Compound; Space group; Case; Theory; Formation enthalpy [eV]
ordered Sn0.5Ge0.25Si0.25; R3m; neutral antisite Sn on the Si sublattice, 28-atom supercell, referenced to the pure elements; PBE; -0.16